First-principles data

According to BEEF-vdW on rev-vdW-DF2 geometries, an ordered monolayer of the phosphonic acid C6H2F5O3P (R-PO(OH)2 → RPO3H* + H*, R = pentafluorophenyl, H* on a surface anion) on bare (-111)-oriented monoclinic HfO₂ surface (remark: not checked against measurements; a small difference, which magnifies errors; at one density or more, protons moved, so the layer isn't quite the equation's product) has a ΔE per added molecule (2.29 → 3.44 molecules/nm², ΔE < 0 favorable) of -2.1 eV.

At the harmonic transition-state theory on optB88-vdW//rev-vdW-DF2 level, the reaction Rh(MeCp)(chd)* → Rh(MeCp)* + chd* on Rh(111) precovered with 10.2 H per nm² (1.57 nm² cell, chd: 1,3-cyclohexadiene) (remark: the same calculation in rev-vdW-DF2 missed its lab check on clean surfaces' barriers; any barrier to entering the layer is left out; the saddle is mainly another motion than the bond's breaking; may be too fast, as any rise to the separated fragments isn't counted) shows a log10(s_r) at 300 °C, with s_r the reactive sticking coefficient without blocking by the layer of -4.7.

According to transition-state theory on r²SCAN+rVV10, one Al adatom on the Cu(110) surface biaxially compressed by 3% (remark: not checked against measurements; the adatom is metastable, as it's lower once it enters or rearranges the surface; the prefactor is assumed, and may be tenfold off) has an adatom hop rate per path along the easy diffusion direction at 25 °C of 2.5e+10 s⁻¹, an adatom hop rate per path along the easy diffusion direction at 100 °C of 7.8e+10 s⁻¹ and an adatom hop rate per path along the easy diffusion direction at 250 °C of 2.9e+11 s⁻¹.

According to r²SCAN+rVV10, h-BN-like ZnO with 25% Be substitution on the cation sublattice, layers constrained to be planar (clamped to the wurtzite phase's (0001) plane at -1% biaxial strain, one quasi-random Zn36Be12O48 cell) has a mean q_B(Zn) of 1.30 e, a mean q_B(Be) of 1.75 e and a mean q_B(O) of -1.41 e.

According to r2SCAN meta-GGA, an O atom (bonded to 4 Zn; 3.74 Å from the defect) at an O vacancy with one H 2.1 Å away (charge -1; as H on metal; the missing O was bonded to 2 In and 2 Zn; the metals nearest to the vacant site are Zn at 1.7 Å, In at 2.0 Å, Zn at 2.3 Å, In at 2.6 Å and Zn at 2.6 Å) in amorphous In-Zn-O with In:Zn = 1:3 (remark: such values missed their lab check; a learned potential made the glass; it may ionize in a larger cell; metals trap two of the electrons, and in HSE06 such forms are almost never as stable as charge +1) has a ¹⁷O QCC (C_Q) of 3.09 MHz and a quadrupolar asymmetry parameter η_Q of 0.34.

According to r²SCAN+rVV10, the band of the rock of CH3 bonded to N (mixed with the antisymmetric deformation of CH3 bonded to N; the 2nd highest in wavenumber of 4 such; one mode per cell) at the reacting site after the step O-H* + SiMe2(NMe2)2 → O-SiMe(NMe2)2* + CH4 on alpha-cristobalite SiO₂ (101) surface carrying 4.9 × 10¹⁴ single silanols/cm² (1.6 nm² cell) (remark: not checked against measurements; the product may have lower forms) has an IR band intensity per simulation cell (electric field along the surface normal) of 0.9 km/mol.

According to harmonic transition-state theory on optB88-vdW//rev-vdW-DF2, H₂O* → OH* + H* on Ru(0001) with 1.3 1,5-cyclooctadiene molecules per nm² preadsorbed (1.59 nm² cell, cod: 1,5-cyclooctadiene) (remark: the same calculation in rev-vdW-DF2 missed its lab check on clean surfaces' barriers; any barrier to entering the layer is left out) has a log10(s_r) at 300 °C, with s_r the reactive sticking coefficient without blocking by the layer of -3.5.

At the HSE06 ΔSCF on r²SCAN+rVV10 geometries level, a C atom (in CH2; bonded to 2 H, and to F and Al of the surface) of reacted CH2 (turned into CH2F (with F from the slab, on Al)) on fluorinated alpha-Al₂O₃(0001) with 15.3 × 10¹⁴ bridging F atoms/cm² (coverage 0.73 per nm²) (remark: not checked against measurements; other products may be lower) shows a C 1s BE shift from C with 4 bonded H neighbors in CH₄ vapor of 1.03 eV.